DFT results

Task: estimate the HSE06+D3(BJ) result for a neutral Sn-on-S antisite (site 4 of 7) in ordered SnS1.75Te0.25 (Pm, monoclinic) (24 atoms per supercell).
Answer: N(E) within ~0.4 eV of EF 0.157 states/eV per atom

Q: What does DFT-LDA give for MnGe2 (I4/mcm, tetragonal)?
A: The N(E) within ~0.4 eV of EF is 0.751 states/eV per atom, the DOS spin polarization near EF is 7.53 % and the largest on-site spin moment is 1.519 μ_B.

Task: estimate the DFT (PBEsol) result for ZrTa5Ru8Ga2 (P2/m, monoclinic).
Answer: N(E) within ~0.4 eV of EF 0.697 states/eV per atom and enthalpy of mixing ΔH_mix from the R-3m end members Zr3Ru4Ga and Ta3Ru4Ga -5.334 meV/atom

Q: What does r2SCAN+SOC give for In substituting for Au (12-fold site) in Sr2Pd5Au5 (Pmmm) (1 in 10)?
A: The N(E) within ~0.4 eV of EF is 0.374 states/eV per atom.

Task: estimate the r2SCAN meta-GGA result for Ba2NiO4 (I4/mmm, tetragonal).
Answer: N(E) within ~0.4 eV of EF 0.925 states/eV per atom

Q: What does r2SCAN+SOC give for a Mo dopant on a W site (site 4 of 5) in V2W5C2N5 (P3m1, trigonal) (20% Mo substitution)?
A: The N(E) within ~0.4 eV of EF is 0.321 states/eV per atom.

Task: estimate the r2SCAN+SOC result for MgYAg6 (C2/m, monoclinic).
Answer: N(E) within ~0.4 eV of EF 0.365 states/eV per atom

Task: estimate the r2SCAN meta-GGA result for Ba2Au3Zn4Al (P-4m2, tetragonal).
Answer: N(E) within ~0.4 eV of EF 0.469 states/eV per atom

Q: What does DFT (PBEsol) give for a neutral Sr monovacancy in SrRu2BGe2 (P4/mmm, tetragonal) (24 atoms per supercell)?
A: The N(E) within ~0.4 eV of EF is 0.239 states/eV per atom.

Task: estimate the N12 result for a Sb dopant on a Ta site in L12 TaCo3 (1 out of 8).
Answer: N(E) within ~0.4 eV of EF 1.098 states/eV per atom

Q: What does mBEEF give for Nb2WSi3Ge3 (C2, monoclinic)?
A: The N(E) within ~0.4 eV of EF is 0.321 states/eV per atom and the enthalpy of mixing ΔH_mix from the C222 end members Nb2WSi6 and Nb2WGe6 is 29.74 meV/atom.

Task: estimate the r2SCAN meta-GGA result for a neutral O monovacancy (site 7 of 9) in TiNbO4 (Cm, monoclinic) (36 atoms per supercell) (remark: doubtful: the average over energy may be far from the value at the Fermi level itself, and can even change the other way).
Answer: N(E) within ~0.4 eV of EF 0.454 states/eV per atom

Q: What does HSE06 hybrid DFT give for a neutral Nb vacancy in Nb2PtSi2 (P4/mbm) (30-atom cell)?
A: The N(E) within ~0.4 eV of EF is 0.366 states/eV per atom.

Q: What does r2SCAN meta-GGA give for a neutral Ti monovacancy in Ti6PdBi (Pm-3, cubic) (32 atoms per supercell)?
A: The N(E) within ~0.4 eV of EF is 1.137 states/eV per atom.

Task: estimate the r2SCAN+SOC result for a neutral Cu monovacancy in Hf3Cu2Zn3 (P-62m, hexagonal) (24 atoms per supercell).
Answer: N(E) within ~0.4 eV of EF 0.760 states/eV per atom

Task: estimate the vdW-DF3-opt2 result for ordered W0.75Mo0.25 (C2/m, monoclinic).
Answer: N(E) within ~0.4 eV of EF 0.538 states/eV per atom